Q: What does rev-vdW-DF2 give for subsurface interstitial N under the Si-terminated C49-TiSi2(021) surface (axes a < c < b, 1.2 N atoms/nm², most stable site up to 2.37 Å deep) (remark: the real surface would probably be partly covered by its own adatoms)?
A: The Δr<sub>max</sub> (host atoms) is 0.35 angstrom and the host strain energy E<sub>strain</sub> is 0.68 eV.

Task: estimate the r2SCAN result for a nearest-neighbor Cl<sub>O</sub>–La<sub>Zr</sub> pair in monoclinic ZrO<sub>2</sub> (P2<sub>1</sub>/c) (lowest-energy configuration for each charge state) (remark: its two charges lie on unlike sites or axes; one charge would lose its carrier to a band; not checked against measurements).
Answer: (0/2+) CTL above the VBM -0.01 eV, pressure dependence of the (+2/0) level above E<sub>V</sub>, d(E<sub>T</sub> − E<sub>V</sub>)/dP -19 meV/GPa and d[E<sub>C</sub> − ε(+2/0)]/dP 19 meV/GPa

Task: estimate the HSE06 result for Al on Si's site next to Mg on Si's site in β-Si3N4 (P63/m) (charge 0, spin 1/2, about C1 symmetry, nucleus: Si with 4 N at 1.72 to 1.74 Å, 1.73 Å from the atom with the most spin, mean of 2 alike).
Answer: net spin within the atom's Voronoi cell -0.002 electrons, spin-up minus spin-down s occupation in the atom's PAW sphere -0.003 electrons, spin-up minus spin-down p occupation in the atom's PAW sphere -0.008 electrons and d-projected spin magnetization within the atom's PAW sphere 0.005 electrons

Task: estimate the transition-state theory on RPBE//r2SCAN+rVV10 result for the etch step (*C)CH3 + H(g) → *C• + CH4(g) (H• breaking the last C-C back bond; once the site has reacted with 2 H2) on diamond(100)-(2×1), with one H on each dimer atom (1.01 nm² cell) (remark: r2SCAN+rVV10 missed its lab check on barriers; semilocal DFT tends to lower or remove radicals' barriers).
Answer: lg(r/s⁻¹) per free surface site at 25 °C, starting from the gas at a pressure of 1 Torr -1.2, lg(r/s⁻¹) per free surface site at 250 °C, starting from the gas at a pressure of 1 Torr 1.7 and lg(r/s⁻¹) per free surface site at 600 °C, starting from the gas at a pressure of 1 Torr 3.3

Q: What does r2SCAN+rVV10 give for a Ni<sub>Cd</sub> center in cubic CdTe?
A: The Bader charge on Ni for defect charge state q = 0 is 0.46 e and the Bader charge on Ni for defect charge state q = -1 is 0.26 e.

Task: estimate the TASK on r2SCAN geometries result for cubic BN (F-43m) containing 5.3×10²¹ cm⁻³ substitutional Sn on B sites (6.25% site fraction) (periodic dopants in charge state q = 0, undoped lattice parameters from r2SCAN, w/o SOC) (remark: not checked against measurements; the Fermi level is uncertain).
Answer: E<sub>F</sub> relative to the CB edge 1.022 eV

Q: What does PBEsol give for N diffusing along the (11-23)[1-100] STGB of hcp Ru (remark: the same calculation in r2SCAN missed its lab check)?
A: The activation enthalpy of diffusion in the [1-100] direction, including any defect formation enthalpy is 0.75 eV, the activation enthalpy of diffusion in the [11-2-2] direction, including any defect formation enthalpy is 1.07 eV, the activation energy difference relative to bulk diffusion, along the easiest direction is -0.32 eV and the effective boundary activation energy with segregation, Q<sub>gb</sub> + E<sub>seg</sub>, minus the bulk activation energy (lowest-Q direction) is -1.90 eV.

Task: estimate the HSE06-D3(BJ)//r2SCAN+rVV10 result for the ligand transfer F* + SiHCl(CH3)2 → H* + SiFCl(CH3)2, which hands H to a top Mg atom (originally bonded to 5 F) on (110) MgF<sub>2</sub> (cell area 1.58 nm²) (remark: not checked against measurements; the ligand ends on another atom).
Answer: net reaction energy including product desorption, relative to the separated reactants 0.93 eV and product desorption energy 0.37 eV

Task: estimate the r2SCAN+rVV10//rev-vdW-DF2 result for (CH3)3CNH2 adsorbed on Mo(110) precovered with 1.1 PhMe per nm² (1.75 nm² cell) (remark: the same calculation in rev-vdW-DF2 missed its lab check on clean surfaces; the clean surface's cell may differ in width).
Answer: change in adsorption energy relative to the clean surface (positive = weaker binding) 0.19 eV

Task: estimate the ωB97M-V/SMD//B3LYP-D4 result for the second transition state in the aqueous oxidation of the Si-Si bond of SiH(OH)-SiH2 in the ring SiH(OH)(SiH2)5 (a cluster model of amorphous silicon) by peracetic acid (3 further explicit waters, etchant at 1 mol/L, multistep oxidation; at this point: Si-O forms, Si-Si breaks and O-O breaks).
Answer: Si-Si WBO (bond to leaving group) 0.75, q<sub>IAO</sub>(central Si) 0.87 e and IAO charge on the leaving Si 0.18 e

Q: What does r2SCAN on r2SCAN+rVV10 geometries give for a Hf atom (bonded to 4 Cl, and to O of the surface) of intact adsorbed HfCl4 on Si0.5Ge0.5(100), with OH on each dimer's Si and H on its Ge, on alternate sides of the row (coverage 0.82 per nm²) (remark: one random arrangement of the alloy; less sure, as electrons probably drifted into a level that the hole pulls down)?
A: The Bader charge on Hf in the core-hole state, including the charge of the hole is 2.39 e and the adsorbate's uptake of Bader electrons in response to core ionisation (overstates the charge transfer) is 0.25.

Task: estimate the r2SCAN+rVV10//rev-vdW-DF2 result for the elementary step Si<sub>3</sub>H<sub>8</sub>* → SiH<sub>3</sub>SiH<sub>2</sub>SiH<sub>2</sub>* + H* on NiSi(111) (Ni/Si termination, CH<sub>2</sub>CHCH<sub>2</sub> precoverage 1.7 nm⁻²) (A = 1.16 nm²) (remark: the same calculation in rev-vdW-DF2 missed its lab check on clean surfaces' barriers; the saddle has no imaginary mode on a rigid slab; the saddle is mainly another motion than the bond's breaking).
Answer: forward activation barrier from the adsorbed reactant 0.09 eV and reverse activation barrier from the separately adsorbed products 1.52 eV